First-principles data

We ran r2SCAN molecular dynamics on one impact of a neutral 25 eV Ne atom on initially clean buckled-dimer Si(100)-p(2×2) with 13.5 F atoms added per nm² (incident along the normal, aimed at a point 0.1 Å from the highest Si atom, on a line that passes 1.30 Å from F 0.8 Å above the top and 1.50 Å from F 0.6 Å above the top, slab at 0 K) (remark: one trajectory, not a mean) and found that its kinetic energy of the retained atoms at the end of the 275 fs run is 7.40 eV, its ΔE$_{pot}$ at end of run (275 fs) is 9.21 eV and its energy extracted by the damping forces emulating the rest of the solid over the whole 275 fs run is 3.09 eV.
We ran r2SCAN molecular dynamics on one impact of a neutral 75 eV Ar atom on clean W(110) (incident along the normal, aimed at a point 0.1 Å from the highest W atom, on a line that passes 0.10 Å from W at the top and 1.48 Å from W 2.1 Å below the top, slab at 0 K) (remark: one trajectory, not a mean) and found that its kinetic energy of the retained atoms at the end of the 703 fs run is 8.24 eV, its ΔE$_{pot}$ at end of run (703 fs) is 10.72 eV and its energy extracted by the damping forces emulating the rest of the solid over the whole 703 fs run is 21.92 eV.
We ran r2SCAN molecular dynamics on one impact of a neutral 25 eV Ne atom on clean Mo(110) (incident along the normal, on a line that passes 0.87 Å from Mo at the top and 0.84 Å from Mo 2.1 Å below the top, slab at 0 K) (remark: one trajectory, not a mean) and found that its kinetic energy of the retained atoms at the end of the 299 fs run is 2.82 eV, its ΔE$_{pot}$ at end of run (299 fs) is 4.77 eV and its energy extracted by the damping forces emulating the rest of the solid over the whole 299 fs run is 3.21 eV.